rev-vdW-DF2 predicts that Al<sub>2</sub>SSe<sub>2</sub> (space group Imm2, orthorhombic) (remark: doubtful: two programs disagree under rev-vdW-DF2) has an effective mass of electrons of 0.38 m_0. GLLB-SC predicts that BaTiN2 (space group #129) (remark: doubtful) has an effective mass of electrons of 0.38 m_0. r2SCAN+D4 gives Cu<sub>2</sub>TeCl<sub>6</sub> (space group R-3, rhombohedral) an effective mass of electrons of 0.88 m_0. PBEsol predicts that LiAgIn<sub>2</sub>SeS<sub>3</sub> (space group P1, triclinic) has an effective mass of electrons of 0.16 m_0. vdW-DF-C09 predicts that ordered Ba<sub>0.375</sub>Sr<sub>0.625</sub>Ge<sub>2</sub> (space group Pm, monoclinic) has an effective mass of electrons of 0.24 m_0. r2SCAN predicts that SbTaO<sub>4</sub> (space group Pnc2, orthorhombic) (remark: doubtful) has an effective mass of electrons of 2.05 m_0. r2SCAN+D4+SOC gives Ag<sub>3</sub>AsS<sub>4</sub> (space group I-42m, tetragonal) an effective mass of electrons of 0.15 m_0. r2SCAN predicts that Mg2LiCuV2O8 (space group Amm2) has an effective mass of electrons of 3.79 m_0.